First-principles data

With r2SCAN+rVV10, we obtain for the (111) surface of LaCu₂Sb₂ in P4/nmm a specific surface energy of 0.81 J m-2.
With r2SCAN meta-GGA, we obtain for Hf2AuAl3 in R-3m a largest atomic magnetic moment of 0.21 μB, a saturation magnetic polarisation Js of 0.07 T, a magnitude of the spin polarisation of the Fermi-level density of states of 2 % and a ferromagnetic stabilization energy relative to the lowest competing magnetic order of 6 meV per magnetic atom.
With r2SCAN meta-GGA, we obtain for Na2ZnSn3 in Cm a mass per unit volume of 4.96 g/cc, a decomposition energy ΔEd (compound minus competing phases) of 24 meV/atom, a cohesive energy of the solid of 2.40 eV atom⁻¹ and a density of states at the Fermi level of 0.20 per eV per atom.
With perturbation theory (r2SCAN), we obtain for InGaSnO₅ in P2/m an electronic relative permittivity εel provided to AMSET of 3.8.